| Crystal | Space group | Case | Functional | Remark | Result |
|---|---|---|---|---|---|
| GaP | F-43m | Frank partial of interstitial type, Burgers vector 1/3⟨111⟩, line along ⟨110⟩, fault plane (111), lowest core structure found, dipole array with cores 19 Å apart | r2SCAN meta-GGA | not checked against measurements | lowest change in an atom's Voronoi volume from the bulk (at the Ga core) -10.4 %; highest change in an atom's Voronoi volume from the bulk (at the Ga core) 12.1 % |
| the aqueous equilibrium [YF2(H2O)6]⁺ ⇌ [YF2(OH)(H2O)5] + H⁺ | - | - | r2SCAN-D4/SMD//B3LYP-D4 with 12 explicit outer waters | the same calculation in ωB97M-V/SMD missed its lab check; the method's mean absolute error on like measurements is 2.6 log units | pKa at 25 °C 7.1 |
| ZnO | - | S_O–Hᵢ center, charge +1, Cs symmetry, local vibrational mode: the 2nd highest of 4 found about its light atoms, a bend or wag of H across its bond to O | r2SCAN meta-GGA | further local modes may be missing | share of the mode's kinetic energy (on the defect's H) 0.96; share of the mode's kinetic energy (on an O 0.98 Å from the defect's H) 0.03; angle of the motion from the c axis (for the defect's H) 74 degrees |
| bare W(110) versus amorphous SiO2 with 4.1 OH per nm² | - | initial uptake of HfCl4 after the inhibitor benzotriazole (100 Pa; a full layer wherever it stays), precursor at 10 Pa | transition-state theory on optB88-vdW//r2SCAN+rVV10 (no better than guessing on published processes) | r2SCAN+rVV10 missed its lab check on sticking probabilities; first steps on ideal surfaces, not a film's selectivity; one patch of a glass that a learned potential made; the limits are for a further step that takes 1 s or no time; the slab has a lower form; this approach missed its lab check on selectivity; uptake on SiO2 may be too low; uptake on W(110) may be too high | lower limit of log10 of the uptake rate on W(110) over that on SiO2 (250 °C) -0.4; lower limit of log10 of the uptake rate on W(110) over that on SiO2 (350 °C) -2.6; upper limit of log10 of the uptake rate on W(110) over that on SiO2 (250 °C) 1.0; upper limit of log10 of the uptake rate on W(110) over that on SiO2 (350 °C) 1.4 |
| Mo(cyclo[C(CHCH3)CHCHCHCHCH])(PhEt) adsorbed on Mo(321) | - | PhEt: ethylbenzene | rev-vdW-DF2 | close to its periodic image, so may depend on the cell's size | net Bader charge on the adsorbate -1.96 e; work function change on adsorption (one adsorbate per 1.67 nm²) -0.94 eV; highest harmonic wavenumber of the adsorbate 3088 cm-1 |
| monoclinic HfO₂ | - | point defect Cr_Hf, charge -2, spin 2, about C1 symmetry, nucleus: O with 2 Hf at 1.95 to 1.96 Å, 2.61 Å from the atom with the most spin | HSE06 hybrid DFT | - | isotropic ¹⁷O hyperfine coupling a -4.98 MHz; axial ¹⁷O hyperfine coupling b (A∥ = a + 2b) -0.99 MHz; quadrupole coupling eQVzz/h of ¹⁷O 1.03 MHz; field-gradient asymmetry η 0.45; net spin on the atom (in its Voronoi cell) 0.025 electrons; net s spin on the atom (in its PAW sphere) 0.002 electrons |
| methylated amorphous SiO₂ with 2.8 × 10¹⁴ Si-CH₃/cm² and 1.4 × 10¹⁴ OH/cm² (SiOCH model) | - | reaction CF3C2H4SH → C3H4F3S* + H* (by S-H scission, opening one of the surface's Si-O bonds), cell footprint 1.45 nm² | r2SCAN+rVV10 | one patch of a glass that a learned potential made; the slab may have a lower form | Bader charge of the reacting O atom at the transition state -1.56 e; Bader charge of the reacting Si atom at the transition state 3.25 e; Bader charge of the reacting S atom at the transition state -0.49 e; Bader charge of the reacting H atom at the transition state 0.43 e |
| hydroxylated α-Al2O3(0001), with 15.3 bridging OH per nm² | - | Al atom (in C2H6AlO3; bonded to O and C, and to 3 O of the surface) of the adsorbed product of the step O-AlMe2* + O3 → O-AlMe(OOOMe)* (earlier: AlMe3 monomer binds at O-H and loses Me as CH4), coverage 0.73 per nm² | r2SCAN ΔSCF on r2SCAN+rVV10 geometries | its lab check passed, but had no case like this; the product may have lower forms | core-level Al 2p3/2 binding-energy shift (relative to the substrate's own line) -0.08 eV; initial-state part of the Al 2p3/2 shift (relative to the substrate's own line) -0.34 eV; final-state (screening) part of the Al 2p3/2 shift (relative to the substrate's own line) 0.26 eV |
| splitting of CH₃* into CH₂* and H* on the (111) face of rhodium already carrying 7.9 CH₃ per square nanometer | - | 1.01 nm² of surface per periodic cell | rev-vdW-DF2 | this method missed its lab check on clean surfaces' barriers; the layer rearranges into a higher form than its reference, and a lower one may exist; the search may have missed a lower arrangement of the layer | activation barrier from the adsorbed reactant 0.44 eV; reverse activation barrier from the separately adsorbed products 0.26 eV; energy of the transition state less that on the clean surface, both relative to the gas 0.98 eV |
| ferroelectric LiNbO₃ | - | point defect Zr_Li | HSE06 hybrid DFT | less sure for a partly filled d or f shell; the host's gap is unsure | transition level above valence band (+3/+2) 4.37 eV; transition level below conduction band (+3/+2) 0.86 eV |
| dissociation of IrHCl₃ into IrCl₃ and H in the gas phase | - | - | r2SCAN-D4//ωB97X-D3(BJ) | not checked against measurements | bond dissociation energy at 0 K 2.67 eV |
| Σ9 (111)/(-1-15)[1-10] asymmetric tilt grain boundary in rock-salt MgO | - | - | r2SCAN meta-GGA | not checked against measurements | work of separation to the crystal's plain, relaxed faces 5.91 J/m²; work of cleaving the perfect crystal on the boundary's planes 8.32 J/m² |
| alpha-GeSe | - | point defect Alᵢ | HSE06 hybrid DFT | a lower state may be missing; this method missed its lab check | transition level above valence band (+3/+1) 0.46 eV; transition level below conduction band (+3/+1) 0.89 eV |
| amorphous Si₃N₄ with 4.3×10¹⁴ cm⁻² NH₂ and 4.3×10¹⁴ cm⁻² NH | - | bis(ethylcyclopentadienyl)ruthenium adsorbed on a full inhibitor layer of methanesulfonic acid (bound by MeSO3H + NH2* → CH3SO3* + NH3; 3.4 per nm²), 1.16 nm² supercell, gas pressure 10 Pa | transition-state theory on rev-vdW-DF2//r2SCAN+rVV10 | not checked against measurements; one patch of a glass that a learned potential made; the slab has a lower form; with estimated vibrations | log10 of the equilibrium fractional coverage by the intact molecule, ignoring reactions (250 °C) -8.6 |
| AlAs | - | point defect Hᵢ, charge state -1, free-carrier scattering neglected, defect concentration 1 × 10²⁰ cm⁻³ | HSE06 (partly with r2SCAN force constants) + T-matrix and Boltzmann transport | the same calculation in r2SCAN missed its lab check on dopants that give free carriers; the defect's scattering is probably a little low | lattice thermal conductivity at 300 K (with only the defect's force-constant change, as if it had no mass) 41.0 W/(m K) |
| the gas-phase reaction CH3C(CH3)NC(CH3)O → CH3C(CH3)N + CH3CO | - | - | PBE0-D3(BJ) | not checked against measurements | reaction enthalpy at 298 K 318.6 kJ/mol; reaction entropy at 298 K and 1 bar 178 J/(mol K) |
| CoCl adsorbed on (100)-oriented CoSi with Co/Si termination after predeposition of 15.4 Si atoms/nm² | - | 1.17 nm² of surface per periodic cell | r2SCAN+rVV10//rev-vdW-DF2 | the same calculation in rev-vdW-DF2 missed its lab check on clean surfaces; the energy of spin polarization is rev-vdW-DF2's; the slab's lower magnetic state isn't used | change in adsorption energy from the clean surface (positive if weaker) -0.57 eV |
| nitrogen-on-oxygen substitutional defect in amorphous indium-gallium-zinc oxide (In:Ga:Zn molar ratio of 4:1:1) | - | O site coordinated by one Ga (2.00 Å), one Zn (2.07 Å) and two In (2.27, 2.30 Å) in the pristine host | HSE06 hybrid DFT | a learned potential made the glass; not checked against measurements, and a related check on crystals missed; a single hole may be bound too weakly; one site in one model; includes a lasting rearrangement of the glass | effective correlation energy U -0.64 eV |
| amorphous multicomponent oxide with In, Ga and Zn cations in a mole ratio of 1:3:2 | - | O atom (neighbours Ga at 1.82 Å (which has 3 O), Zn at 2.01 Å (5 O), In at 2.18 Å (6 O), Zn at 2.47 Å (5 O); 2.62 Å from the defect) at an O vacancy holding two H (charge +1; as one H on metal and a hydroxyl; the missing O was bonded to 2 Ga and 2 Zn; nearest metals Zn at 1.7 Å, Ga at 1.9 Å, Ga at 2.3 Å, Zn at 2.5 Å and Ga at 3.4 Å) | LAK on r2SCAN geometries | a learned potential made the glass; it may ionize in a larger cell; this form is never the stable one in HSE06 | net s spin on the atom (in its PAW sphere) 0.006 electrons; net p spin on the atom (in its PAW sphere) 0.047 electrons |
| nitrogen-on-oxygen substitutional defect in amorphous indium-gallium-zinc oxide (In:Ga:Zn molar ratio of 5:1:3) | - | O site coordinated by one Ga (1.92 Å), one Zn (2.14 Å) and two In (2.26, 2.28 Å) in the pristine host | r2SCAN meta-GGA | a learned potential made the glass; not checked against measurements, and a related check on crystals missed; one site in one model | transition level above valence band (+1/-1) 0.48 eV |
| gas-phase reaction Mo(OiPr)6 + NH3 → Mo(NH2)(OiPr)5 + iPrOH | - | - | ωB97M(2)//PBE0-D3(BJ) | not checked against measurements; the barrier from the reactants' complex may be much higher | activation enthalpy at 298 K (one step, from separated reactants) 92.1 kJ/mol |
| Ga dangling bond (backed by three N) with added H near the interface of Al2O3 on Al0.25Ga0.75N(0001) | - | d = 0.8 Å into Al₀.₂₅Ga₀.₇₅N, interface 1: Ga-polar Al₀.₂₅Ga₀.₇₅N(0001)/Al₂O₃ | HISS | one site in one model; a lower structure may be missing; the passivant doesn't stay bonded at the defect; the defect moves or rebonds away from this site; the same calculation in HSE06 missed its lab check | transition level above valence band of Al0.25Ga0.75N (+2/0) 1.92 eV |
| HfSi | Pnma | point defect Clᵢ | PBEsol + defect scattering theory | not checked against measurements; only the initial slope, as a whole at.% may add far less; spin-orbit coupling would change it | residual resistivity in the dilute limit (averaged over directions) 60.7 μΩ cm per at.% |
| a free-standing (110) film of 6 cation layers cut from tetragonal (P42/nmc) Hf0.5Zr0.5O2 | - | indexed on a 3.6 × 3.6 × 5.2 Å cell, Hf and Zr in alternate planes, 2×1 cell, bare, held to its symmetry | r2SCAN+rVV10 | the same calculation in HSE06 missed its lab check; keeps its phase only while its symmetry is held; the k-mesh can miss a band edge | ionisation energy (from the bulk band edge, mean of both faces) 8.17 eV |